DFT results

We ran DFT-LDA on SnNaF2Br [P2_1/m] and found that its mean electron mass is 0.69 m_e.
We ran DFT (r2SCAN) on ScBaGeF [P4/nmm] and found that its elastic constant C33 is 47.24 GPa, its elastic constant C44 is 20.11 GPa, its Poisson's ratio (Hill average) is 0.272, its longitudinal speed of sound in a polycrystal is 4.040 km/s, its transverse speed of sound in a polycrystal is 2.260 km/s and its elastic Debye temperature is 255.1 K.